* orthorhombic Hg2CdSTe2 (Cmc21), (010) facet, 7.7 Å thick layer: HSE06 ionization potential (IP) 5.69 eV
* orthorhombic intermetallic RbNa2Bi (Pmmn), (100) facet, 10.9 Å thick layer: HISS ionization potential (IP) 3.43 eV
* cubic Zr3Al2O (zirconium aluminum oxide) (P4132), (001) facet, 5.5 Å thick layer: r2SCAN+rVV10 ionization potential (IP) 3.46 eV
* tetragonal Ba2UCuO6 (barium uranium copper oxide) (I4/m), (100) facet, 5.7 Å thick layer: HSE06 ionization potential (IP) 5.47 eV
* rhombohedral ordered Hg0.75Zn0.25Te (R3m), (11-20) facet, 9.1 Å thick layer: r2SCAN ionization potential (IP) 5.23 eV
* orthorhombic BaHfSe3 (barium hafnium selenide) (Cmcm), (110) facet, 10.0 Å thick layer: WC ionization potential (IP) 5.15 eV
* rhombohedral RbCrSe2 (rubidium chromium selenide) (R3m), (11-20) facet, 5.7 Å thick layer: BLYP ionization potential (IP) 2.72 eV
* matlockite-type BaFCl (P4/nmm), (100) surface, 4.4 Å film: PBEsol ionization potential (IP) 7.26 eV
* trigonal Mg2HgZnTe4 (magnesium mercury zinc telluride) (P3m1), (11-20) facet, 11.2 Å thick layer: AM05 ionization potential (IP) 5.22 eV
* orthorhombic ordered GeSe0.5Te0.5 (Pmc21), atomically thin sheet, 1-layer-thick film: r2SCAN+rVV10 (remark: doubtful) ionization potential (IP) 4.44 eV
* monoclinic HfVO4 (hafnium vanadium oxide) (P21/c), (001) facet, 4.9 Å thick layer: HSE06 ionization potential (IP) 7.43 eV
* orthorhombic SnO (tin oxide) (P212121), (010) facet, 8.2 Å thick layer: HSE06 ionization potential (IP) 5.63 eV [lab value: SnO (P4/nmm): ionisation energy 4.65 eV (film, p-type, measured in air, photoelectron spectroscopy in air)]